SCAN gives Mo₂CoNi₂Si₄ (P3m1) a theoretical band gap of 0.00 eV.